Computed values

Formula; Case; Theory; Remark; Length of the armchair lattice vector [Å]; Lattice parameter in the zigzag direction [Å]; Vertical centre-to-centre distance between the highest and lowest atoms [Å]; Polar metal displacement (armchair direction) [Å]
an SnS-type monolayer of PbSe; relaxed from a polar start; r2SCAN meta-GGA; "not checked against measurements; it has no polar well"; 4.384; 4.384; 2.82; -0.003